trigonal La3FeAl3Si2 (space group #157) by r2SCAN+rVV10 (remark: doubtful: a missing or small moment may come from starting with too little spin, or none) -> density of states N(E) averaged over approximately EF ± 0.4 eV 0.521 states/eV per atom
rhombohedral HfZn3Ga3 (space group #166), Cd on the Ga site, on 1 of 12 sublattice sites by PBEsol -> density of states N(E) averaged over approximately EF ± 0.4 eV 0.337 states/eV per atom